compound; space group; system; theory; remark; result
gas-phase reaction Al(nPr)3 → Al(nPr)2 + nPr; -; -; CCSD(T)//PBE0-D3(BJ); not checked against measurements; bond dissociation enthalpy at 298 K 327.7 kJ/mol
a-Si:H supercell of composition H12Si108 (hydrogen atomic fraction 10%); -; reaction Si-H + H2 → Si-H + H2 of one molecule with one Si-H bond, cleaving one typical 1.5 Å bond, attacked Si center with r_Si–H = 1.50 Å and r_Si–Si = 2.38/2.39/2.41 Å, leaving H coordinated by 1 Si; rev-vdW-DF2 on r2SCAN+rVV10 geometries; "barely checked against measurements; a learned potential made the glass; other bonds change too; some cells of the glass have a lower form; probably about 0.2 eV too low, to judge by coupled cluster on molecules"; transition-state energy (relative to the free gas and the empty glass) 2.39 eV
CH3F(ads) → CH3(ads) + F(ads) on the Rh(111) surface; -; -; harmonic transition-state theory on optB88-vdW//rev-vdW-DF2; "the same calculation in rev-vdW-DF2 missed its lab check on barriers; only an estimate, as no saddle converged"; "log10 of the forward rate constant in s⁻¹ (200 °C) 1.6; log10 of the forward rate constant in s⁻¹ (300 °C) 3.2; log10 of the forward rate constant in s⁻¹ (400 °C) 4.4; log10 of the backward rate constant in s⁻¹ (300 °C, per site at unit coverages) 1.0; log10 of the reaction probability per collision from the gas (300 °C) -8.7"
monoclinic hafnium oxide; P2_1/c; N_O center, at the O site with 3 Hf neighbors (average distance 2.08 Å), spin moment 1 μB in the +2 charge state and 0 μB in the +1 charge state, with the +2 charge state in a metastable structure; r²SCAN; "one charge is never the lowest (negative U); such values missed their lab check"; "effective phonon energy (charge +2, along the +2/+1 configuration coordinate) 35 meV; relaxation energy (charge +1, from the geometry of charge +2) 1.26 eV; Huang Rhys factor (charge +1, from the geometry of charge +2) 31; effective phonon energy (charge +1, along the +2/+1 configuration coordinate) 36 meV; emission width at 0 K (electron capture at charge +2) 0.57 eV"
hcp cobalt; P6_3/mmc; vacancy-mediated Si diffusion on the Co sublattice, path: the lowest for long-range travel within one plane; RPBE; "a rival form or path lies close; this method missed its lab check"; "lowest principal value of the saddle's elastic dipole less the ground state's orientation average (positive if it expands the crystal) -0.7 eV; middle principal value of the saddle's elastic dipole less the ground state's orientation average (positive if it expands the crystal) 0.9 eV; highest principal value of the saddle's elastic dipole less the ground state's orientation average (positive if it expands the crystal) 5.3 eV"
fluorinated bixbyite In2O3(111) with 3.4 F/nm²; -; top In atom (originally bonded to 3 O and 3 F) carrying 2 HCOO (the surface has 2 F fewer), 1.78 nm² surface cell; r2SCAN+rVV10; a state may be metastable; "Bader charge of the In atom 1.98 e; total Bader charge of the ligands -1.40 e; outward displacement of the In atom -0.06 Å; length of the In atom's shortest bond to the surface 2.09 Å; number of the In atom's remaining bonds to the surface 4"
the reaction SiH3OCH(CH2N(CH3)2)(CH3)* → dmap* + SiH3* on Ni/Si-terminated NiSi(111); -; dmap: 1-dimethylamino-2-propoxide; harmonic transition-state theory on RPBE//rev-vdW-DF2; "the path may rise further; it probably has a faster way to split; only an estimate, as no saddle converged; the reactant is unbound in this method, so this means little"; "log10 of the forward rate constant in s⁻¹ (200 °C) 2.6; log10 of the forward rate constant in s⁻¹ (300 °C) 4.0; log10 of the forward rate constant in s⁻¹ (400 °C) 5.1"
Si(100)-(2×1), with one Cl on each dimer atom; -; reaction Cl* + PH3 → PH2* + HCl, 1.18 nm² cell, gas at 10 Pa; transition-state theory on ωB97M-V//r2SCAN+rVV10; r2SCAN+rVV10 missed its lab check on sticking probabilities; "log10 of the net rate per site in s⁻¹, ignoring competing reactions (150 °C) -10.5; log10 of the net rate per site in s⁻¹, ignoring competing reactions (250 °C) -8.3; log10 of the net rate per site in s⁻¹, ignoring competing reactions (350 °C) -6.8; log10 of the net rate per site in s⁻¹, ignoring competing reactions (450 °C) -5.7"